formula	space group	case	functional	remark	result
CO(ad) → C(ad) + O(ad) on Rh(111) (CO precoverage: 6.0 nm⁻²)	-	periodic surface cell of 1.01 square nanometres	optB88-vdW//rev-vdW-DF2	not checked against measurements	reaction energy with each species adsorbed separately 1.42 eV
Pd2Si	P-62m	randomly placed Pd atoms on Si sites, 12.2 per 100 lattice sites, or 37% of the Si sites	PBEsol	the lattice partly rebuilt itself on relaxing; a cell changed shape, which a film might not allow	electronic density of states at the Fermi energy, N(EF) 0.48 states/(eV atom)
self-trapped holes (a peroxide at charge +2) in amorphous In-Ga oxide (In:Ga = 1:1)	-	on atoms within a few Å of an O site at the top of the valence band, originally bonded to Ga at 1.82 Å, Ga at 1.88 Å, In at 2.26 Å, Fermi level at the conduction band minimum, against the perfect film	HSE06	a learned potential made the glass; not checked against measurements, and a related check on crystals missed; a single hole may be bound too weakly; one site in one model	ΔEf (charge +1) 2.13 eV
Zr(NMe2)4 adsorbed on W(110), with half a layer of O in threefold hollows (2×1)	-	adsorbed as the whole molecule, 0.88 per square nanometre	r²SCAN+rVV10	not checked against measurements; partly dissociated, with a bond stretched by over 18%	adsorption energy E_ads (negative = exothermic) -3.13 eV
β-Ga2O3	#12	Si-vacancy pair (Si_Ga–Va_Ga), charge -1, spin 1/2, on the Ga site with 4 O at a mean 1.84 Å and the Ga site with 4 O at a mean 1.84 Å, about Cs symmetry, nucleus: Ga with 6 O at 1.91 to 2.05 Å, 2.05 Å from the atom with the most spin, mean of 2 alike	PBEsol on HSE06 geometries	this charge is never the stable one; the isotropic part lacks core polarization	Fermi contact term for ⁶⁹Ga -70.8 MHz; ⁶⁹Ga anisotropic hyperfine parameter b (A∥ = a + 2b) 0.79 MHz
an isolated pair of neutral Ag atoms	-	lowest electronic state found, relative to the separate atoms	scalar-relativistic Hartree-Fock	not checked against measurements	energy relative to the separated atoms at R = 0.8 Å 605.9 eV; energy relative to the separated atoms at R = 0.9 Å 376.7 eV; energy relative to the separated atoms at R = 1 Å 244.2 eV; energy relative to the separated atoms at R = 1.1 Å 160.5 eV; energy relative to the separated atoms at R = 1.2 Å 106.6 eV; energy relative to the separated atoms at R = 1.3 Å 71.67 eV
gas-phase dissociation Ga(O)Me → GaMe + O	-	-	B2GP-PLYP-D3(BJ)//ωB97X-D3(BJ)	not checked against measurements	BDE at 0 K 4.48 eV
the reaction SiBr3N(CH3)2* → SiBr2N(CH3)2* + Br* on Si-terminated tetragonal MoSi2(112)	-	-	optB88-vdW//rev-vdW-DF2	not checked against measurements	reaction energy with each species adsorbed separately -1.48 eV
methylated amorphous SiO2 (a model of SiOCH), with 2.8 Si-CH3 and 1.4 OH per nm²	-	bis(ethylcyclopentadienyl)ruthenium adsorbed on a full inhibitor layer of HCOOH (bound by HCOOH + OH* → CHO2* + H2O; 1.4 per nm²), 1.45 nm² cell	r²SCAN+rVV10	not checked against measurements; one patch of a glass that a learned potential made; the slab may have a lower form	E_ads of the molecule (negative = bound) -0.68 eV
fcc Cu(111) / about 10 Å of melt-quenched Ta / fcc Cu(111) junction	-	selected as lowest-energy of 3 small samples, stacking from the bottom, close-packed rows parallel, aligned leads	LAK + Landauer transport	the same calculation in r2SCAN missed its lab check on sharp joins of pure metals; a learned potential made the glass; the film is partly ordered	specific resistance 2.57 fΩ m²; mean probability of electron backscattering at the interface 74.1 %; Landauer conductance per unit area 0.2887 ×10¹⁵ S/m²
the gas-phase dissociation InMe2(dmae) → InMe(dmae) + CH3	-	dmae: 2-dimethylaminoethoxo	ωB97M-V//ωB97X-D3(BJ)	not checked against measurements	BDE at 0 K 2.81 eV
diamond cubic Si	#227	single vacancy, spin magnetic moments of 0 and 1 μB in charge states 0 and -1, respectively	HSE06	the spin is unsure; such values missed their lab check	PL band width W(0 K) for hole capture by the -1 state 0.11 eV